Task: estimate the HSE06 result for a Si₂Ge≡Si• defect at a HfO$_2$/SiO$_2$ dielectric on Si$_{0.5}$Ge$_{0.5}$(001) pseudomorphic to Si (lower Si$_{0.5}$Ge$_{0.5}$ (001) face against SiO$_2$, interface 4, 0.6 Å into Si$_{0.5}$Ge$_{0.5}$) (remark: one site in one model; this method failed its lab check on Si and SiC).
Answer: transition level above valence band of Si0.5Ge0.5 (0/-1) 0.29 eV, transition level below conduction band of Si0.5Ge0.5 (0/-1) 0.44 eV, transition level above valence band of amorphous HfO2 (0/-1) 4.03 eV, transition level below conduction band of amorphous HfO2 (0/-1) 1.53 eV, transition level above valence band of amorphous SiO2 (0/-1) 4.58 eV and transition level below conduction band of amorphous SiO2 (0/-1) 2.89 eV

Task: estimate the transition-state theory on optB88-vdW//r2SCAN+rVV10 result for the reaction O-H* + Ru(EtCp)2 → O-Ru(EtCp)* + EtCpH (Ru(EtCp)2 = bis(ethylcyclopentadienyl)ruthenium) at a full inhibitor layer of acetic acid (bound by AcOH + OH* → C2H3O2* + H2O; 3.4 per nm²) on amorphous SiO2 with 4.1 OH per nm² (1.45 nm² cell, gas at 10 Pa) (remark: not checked against measurements; one patch of a glass that a learned potential made; the slab has a lower form; with estimated vibrations).
Answer: log10 of the net rate per site in s⁻¹, ignoring competing reactions (150 °C) -24.2, log10 of the net rate per site in s⁻¹, ignoring competing reactions (250 °C) -20.2 and log10 of the net rate per site in s⁻¹, ignoring competing reactions (350 °C) -17.5

Q: What does r²SCAN give for vacancy-assisted copper migration in N1 Ti1 in #225 (substituting for N, as a complex with a vacant N site) (remark: not checked against measurements)?
A: The solute-vacancy binding energy (positive if they attract) is 0.03 eV.

Q: What does binary-encounter-Bethe (BEB) theory on Hartree-Fock orbitals with an ωB97M-V threshold give for gaseous HfCl (name: hafnium monochloride) (remark: not checked against measurements; its ionization threshold is unsure; Hartree-Fock's electronic state may differ from DFT's)?
A: The total electron-impact ionization cross section at 50 eV is 8.95 Å², the total electron-impact ionization cross section at 70 eV is 8.85 Å², the total electron-impact ionization cross section at 100 eV is 8.18 Å², the total electron-impact ionization cross section at 200 eV is 6.11 Å², the total electron-impact ionization cross section at 500 eV is 3.44 Å² and the total electron-impact ionization cross section at 1000 eV is 2.05 Å².